hexagonal LaAlGe in P6̄m2, #187 by MACE-MPA-0 (machine-learned potential) → formation energy -0.71 eV/atom
orthorhombic MnFeCoSn in Pmmm, #47, constrained to the MnCoRuSn lattice by PBEsol (remark: without LO-TO splitting) → highest zone-center phonon frequency 259 cm-1
trigonal NaCaScF₆ in P3, #143 by SevenNet-0 (machine-learned potential) → lowest optical phonon at the zone centre (negative if imaginary) 63.59 cm⁻¹
monoclinic Cu₅Au in C2/m, #12, constrained to the Cu₅In lattice by mTASK → density of states within about 0.2 eV of the Fermi level 0.263 states/eV per atom
Tl3SbS3 in Cm by r²SCAN → formation energy -0.06 eV/atom
dreyerite (BiVO₄) by MS1 → formation energy -1.99 eV/atom
triclinic La₂YMoO₆ in P1, #1 by WC (remark: not the ground state) → net magnetic moment 0.30 μB/atom
tetragonal CsKHgO₂ in I4mm, #107 by TASK (remark: doubtful) → hole mass (harmonic mean over directions) 1.932 m_e
trigonal SrCuO₆I in P312, #149, -0.75% uniaxial deformation along [11̄00] by HISS → volume 13.3 Å³/atom
Rb2Sr2AsSb in P4mm by r²SCAN → lowest optical phonon at the zone centre (negative if imaginary) 26.57 cm⁻¹
monoclinic Nb₂Co₃Pd in C2, #5 by PBEsol → density of states within about 0.4 eV of the Fermi level 1.248 states/eV per atom, spin polarisation near the Fermi level -35.66 %, shear modulus (Hill average) 64.41 GPa, Young's modulus (Hill average) 175.5 GPa, highest zone-centre vibration of the computed cell 270.6 cm⁻¹, largest spin moment on one atom 0.982 μB
trigonal ordered CdSe₀.₅Te₀.₅ in P3m1, #156 by HISS+SOC → calculated band gap 0.98 eV
triclinic Au₄Sn₃GeAs₄ in P1, #1 by r2SCAN+D3(BJ)-ATM → energy of mixing from AuSnAs and AuGeAs in the C2 structure 7.737 meV/atom
trigonal Mo₄S₃SeTe₄ in P3m1, #156, (0001) plane strained biaxially by -0.8% by rVV10 → lowest optical phonon at the zone centre (negative if imaginary) 15.18 cm⁻¹
orthorhombic ordered Ga₀.₂₅Al₀.₇₅N in Amm2, #38, +1% uniaxial deformation along [100] by r²SCAN → lattice constant a 3.144 Å, lattice constant b 6.235 Å, lattice constant c 8.744 Å, density 4.005 g/cm³, mean distance to the nearest neighbour 1.896 Å, shortest distance from Ga to its first shell of neighbours 1.942 Å
orthorhombic SnSTe in I2₁2₁2₁, #24, -3% uniaxial deformation along [100] by HSE06 (remark: without LO-TO splitting) → highest zone-center phonon frequency 337 cm-1
rhombohedral In₂Al₃As₂Sb₃ in R3m, #160 by LC-ωPBE → calculated smallest direct gap 4.697 eV
Hf3VSi2 in Cmmm by HSE06 → volume 17.2 Å³/atom
SnGeCO6 in P312 by MACE-MPA-0+D3(BJ) (machine-learned potential) → formation energy -1.00 eV/atom
tetragonal TiAuAl₂ in P4/mmm, #123 by SevenNet-0 (machine-learned potential) (remark: without LO-TO splitting) → highest zone-center phonon frequency 289 cm-1
rhombohedral BaSrInRh₃O₈ in R3m, #160 by SevenNet-l3i5 (machine-learned potential) → shear modulus (Hill average) 15.78 GPa, Young's modulus (Hill average) 44.91 GPa, elastic constant C11 159.2 GPa, elastic constant C12 98.23 GPa, elastic constant C13 55.73 GPa, elastic constant C33 144.6 GPa
rhombohedral LaYSeP in R3m, #160 by HSE06 → volume 25.5 Å³/atom
Ti2WPt in Fm-3m by HSE06 → bulk modulus 223 GPa
TiSiC2 in R3m, at 3 GPa by r²SCAN → volume 11.5 Å³/atom
Ga2Al4P3Sb3 in P-4m2 by r²SCAN (remark: without LO-TO splitting) → highest zone-center phonon frequency 421 cm-1
orthorhombic ordered Hg₀.₆Zn₀.₄Te in Imm2, #44 by PBEsol → shear modulus (Hill average) 17.39 GPa, Young's modulus (Hill average) 46.19 GPa, Poisson's ratio (Hill average) 0.328, longitudinal speed of sound in a polycrystal 3.077 km/s, transverse speed of sound in a polycrystal 1.555 km/s, elastic Debye temperature 164.1 K
tetragonal CsRbK₄Te₂H₂ in I4/mmm, #139, -4.5% uniaxial deformation along [110] by PBEsol (remark: without LO-TO splitting) → highest zone-center phonon frequency 842 cm-1
monoclinic SnPb₃Cl₈ in Cm, #8 by PBEsol → bulk modulus 24 GPa
2H delafossite YCuO₂, (101̄0) plane strained biaxially by -1.6% by PBEsol → lowest optical phonon at the zone centre (negative if imaginary) 23.51 cm⁻¹, mean lattice thermal conductivity at 300 K 12.87 W/(m K), lattice thermal conductivity across the c axis at 300 K 12.85 W/(m K), lattice thermal conductivity along the c axis at 300 K 12.91 W/(m K), mean lattice thermal conductivity at 300 K with a single isotope of each element 13.01 W/(m K)
tetragonal VIr₂Zn in P4/mmm, #123, pressure: 8 GPa by AM05 → density of states within about 0.2 eV of the Fermi level 0.725 states/eV per atom, mean Fermi velocity 5.198 10⁵ m/s
tetragonal K₂SrTa₂O₇ in I4/mmm, #139, pressure: 3 GPa by PBEsol (remark: without LO-TO splitting) → highest zone-center phonon frequency 809 cm-1
orthorhombic Ta₅Cu in Cmmm, #65 by HSE06 (remark: without LO-TO splitting) → highest zone-center phonon frequency 189 cm-1